Q: What does r²SCAN+rVV10//rev-vdW-DF2 give for dissociation of adsorbed Mo((CH3)3CN) into Mo* and (CH3)3CN* on Mo(111) (remark: this method puts whole depositions too far uphill)?
A: The reaction energy relative to isolated adsorbed species, without coadsorbate interactions is 0.33 eV.

Q: What does r²SCAN+rVV10//rev-vdW-DF2 give for the reaction CH3C* + O* → CH2C* + OH* on the Ru(10-11) surface (remark: not checked against measurements)?
A: The reaction energy relative to isolated adsorbed species, without coadsorbate interactions is 0.58 eV.

Q: What does rev-vdW-DF2//r²SCAN+rVV10 give for the reaction N-H* + HfCp(NMe2)3 → N-Hf(C5H5)(NMe2)2* + HNMe2 (HfCp(NMe2)3 = (cyclopentadienyl)tris(dimethylamido)hafnium) at a full inhibitor layer of CF3COOH (bound by CF3COOH + NH2* → C2O2F3* + NH3; 3.4 per nm²), less one molecule per cell, on amorphous Si3N4 with 4.3×10¹⁴ cm⁻² NH2 and 4.3×10¹⁴ cm⁻² NH (lateral cell area: 1.16 nm²) (remark: not checked against measurements; its edge-sharing tetrahedra may be unusually reactive; one patch of a glass that a learned potential made; the slab has a lower form)?
A: The ΔEr for forming the adsorbed products from the non-interacting reactants is 0.77 eV and the overall energy change of reaction from isolated reactants to isolated products is 0.12 eV.

Task: estimate the r²SCAN+rVV10//rev-vdW-DF2 result for the elementary step CH2CHNH2* → CH2CHNH* + H* at the Al/Ni-terminated (110) surface of NiAl (remark: not checked against measurements).
Answer: reaction energy relative to isolated adsorbed species, without coadsorbate interactions -0.31 eV

Task: estimate the ωB97M-V//r²SCAN+rVV10 result for the reaction Cl* + H* → HCl(g) (recombinative desorption) at the two atoms of one dimer (Si-Cl and Si-H) on otherwise H-covered Si(001)-2×1 at ε∥ = −1.5% (2.29 nm² slab cell) (remark: not checked against measurements).
Answer: ΔE to the non-interacting products (reaction energy) 3.17 eV, reaction energy to the adsorbed products, before desorption 2.83 eV and ΔE_des of the gaseous product 0.34 eV

Q: What does HSE06-D3(BJ)//r²SCAN+rVV10 give for the reaction O-H* + SnCl4 → O-SnCl3* + HCl on a-SiO2 with a surface OH coverage of 4.1 per nm² (lateral cell area: 1.45 nm²) (remark: not checked against measurements; one patch of a glass that a learned potential made; the slab has a lower form)?
A: The ΔEr for forming the adsorbed products from the non-interacting reactants is -0.08 eV, the overall energy change of reaction from isolated reactants to isolated products is 0.22 eV and the gaseous product desorption energy is 0.31 eV.

Task: estimate the optB88-vdW//rev-vdW-DF2 result for the reaction Rh(CH2CHCH2)2* + H* → Rh(CH2CHCH2)* + CH3CHCH2* on Rh(111) (remark: this method puts whole depositions too far uphill).
Answer: reaction energy relative to isolated adsorbed species, without coadsorbate interactions 0.13 eV